DFT results

formula  symmetry  functional  result
Eu1 Hg3  P6_3/mmc  r²SCAN  absorption of a small sphere in water (400 to 700 nm) 24 μm²/μm³; absorption of a small sphere in water (700 to 1350 nm) 4.7 μm²/μm³
Na2PdNpO6  R-3  r²SCAN shifted to the HSE06 gap  refractive index at long wavelengths 2.59; electronic permittivity 6.71; refractive index at 589 nm 2.84; birefringence at long wavelengths 0.048; birefringence at 589 nm 0.072; onset of direct absorption at 1 per μm 2.83 eV
Ca2MgZn3  P63/mmc  r²SCAN  colour CIELAB (L*) 90; colour CIELAB (a*) 1; colour CIELAB (b*) 3; colour CIELAB (C*) 4
Ca2AuIn7  P-4m2  r²SCAN  calculated band gap 0.00 eV
Mg1 Sr4 Zn1  P4/mmm  r²SCAN  interband ε2 (0.5 eV) 55; interband ε2 (0.75 eV) 29; interband ε2 (1 eV) 17; interband ε2 (1.25 eV) 16; interband ε2 (1.5 eV) 14; interband ε2 (2 eV) 5.3
Ga1 Ir2 Nb1  I4/mmm  r²SCAN  field gradient Vzz (Nb) -3.72 ×10²¹ V/m²; field gradient's asymmetry (Nb) 0.00; quadrupole coupling size (Nb) 28.7 MHz; highest NQR line (Nb) 4.79 MHz; field gradient Vzz (Ga) 3.15 ×10²¹ V/m²; field gradient's asymmetry (Ga) 0.00
CaIn2Sb  I-4m2  r²SCAN+rVV10  states at the Fermi level 0.37 per eV per atom
In1 La2 Pd2  Cmmm  r²SCAN  volume 25.4 Å³ per atom
Ce1 Cs4 S8 Y3  R-3m  r²SCAN+rVV10  field gradient Vzz (Y) 2.58 ×10²¹ V/m²; field gradient's asymmetry (Y) 0.21
Hf1 P2 S6  Fdd2  r²SCAN+rVV10  electron density of states mass 2.6 m_e; effective density of conduction states at 300 K 1e+20 per cm³; distance to the next conduction band 0.06 eV; hole mass 2.2 m_e; hole density of states mass 5.0 m_e; effective density of valence states at 300 K 2.8e+20 per cm³
Bi3 La2 Rh4  Cmce  r²SCAN  electrons per atom (filled shells, Bi 6s) 1.6; band centre from the Fermi level (filled shells, Bi 6s) -11.67 eV; electrons per atom (filled shells, Bi 6p) 3.2; band centre from the Fermi level (filled shells, Bi 6p) -3.75 eV
Al1 In1 K2 Se4  I-4  r²SCAN+rVV10  nearest neighbours (Al–Se) 2.39 Å; nearest neighbours (In–Se) 2.59 Å; nearest neighbours (K–Se) 3.20 Å
Nb3 Se4  P6_3/m  r²SCAN  wavelength (dip in reflectance) 730 nm; reflectance (dip in reflectance) 39 %
Bi4 La3 Pt3  I-43d  r²SCAN+rVV10  colour CIELAB (L*) 75; colour CIELAB (a*) 2; colour CIELAB (b*) 5; colour CIELAB (C*) 6
Fe15 Ir1  Pm-3m  r²SCAN + spin-orbit coupling  spin magnetisation 2.48 T
Ag1 Cu6 Pt5  Cmmm  r²SCAN  permittivity at 633 nm (ε1) -8.5; permittivity at 633 nm (ε2) 17
Ni1 Ru1 Ta1 Zn1  I-4m2  r²SCAN  states at the Fermi level per eV per atom of its element (Ta 5d) 0.43; states at the Fermi level per eV per atom of its element (Ni 3d) 0.27; states at the Fermi level per eV per atom of its element (Ru 4d) 0.28; states at the Fermi level per eV per atom of its element (Zn 3d) 0.010
Cd1 F6 Mn1 Pb1  P-31c  r²SCAN+U  other spins edge below the valence band top 1.61 eV; other spins edge above the conduction band bottom 0.17 eV
Ca1 Co1 Mn1 Si2  I-4m2  r²SCAN  unscreened plasma energy of free electrons 3.29 eV; least unscreened plasma energy over polarisations 3.21 eV; lowest plasmon 16.74 eV; sunlight absorbed by an opaque piece 50 %; daylight through a 10 nm film 28 %; width of hyperbolic range 0.00 eV
Br4 Cs3 I3 Pb2  Immm  r²SCAN  r2SCAN gap without the coupling 2.15 eV
Ag2 Sn2 Y1  I4/mmm  r²SCAN  interband ε2 (3 eV) 12; interband ε2 (5 eV) 6.8
Au1 In2 O8 Pu1  C2/m  r²SCAN+U  electrons per atom (filled shells, Au 5d) 8.7; band centre from the valence band top (filled shells, Au 5d) -3.55 eV; electrons per atom (filled shells, In 5s) 0.5; band centre from the valence band top (filled shells, In 5s) -5.39 eV; electrons per atom (filled shells, In 5p) 0.7; band centre from the valence band top (filled shells, In 5p) -3.65 eV
K2TlGdI6  C2  r²SCAN+rVV10  bulk over shear modulus 2.56; longitudinal sound speed 1.80 km/s; transverse sound speed 0.91 km/s; mean sound speed 1.02 km/s; Debye temperature 85 K; minimum lattice thermal conductivity 0.16 W/(m K)
C6H13Cl3CoN2  P21  r²SCAN+rVV10  energy above hull 145 meV/atom; cohesive energy 4.13 eV/atom; density 1.86 g/cm³
Te4 Y3  C2/m  r²SCAN+rVV10  nearest neighbours (Y–Te) 3.02 Å
Rb2HoTmS4  P2/m  r²SCAN+rVV10  electron density of states mass 1.2 m_e; effective density of conduction states at 300 K 3.5e+19 per cm³; distance to the next conduction band 0.00 eV; hole mass 0.87 m_e; hole density of states mass 1.7 m_e; effective density of valence states at 300 K 5.7e+19 per cm³
Bi2 Ti8 W1  C2/m  r²SCAN  net moment 0.00 μB per atom
Cs2NaGeSb2  Ibam  r²SCAN+rVV10  states at Fermi level with spin-orbit coupling 0.26 per eV per atom
Ge1 Sc6 Se3 Si2  C2/m  r²SCAN  elastic constant (C46) -12.2 GPa
O7 Sb1 Sm3  Cmcm  r²SCAN  nearest neighbours (Sb–O) 1.98 Å; nearest neighbours (Sm–O) 2.26 Å
Ac1 Br1 C1 N2  P2_1/m  r²SCAN  mean electron mass 1.30 electron masses
Zr6CuSn2  P-62m  r²SCAN  interband ε2 (3 eV) 13; interband ε2 (5 eV) 8.5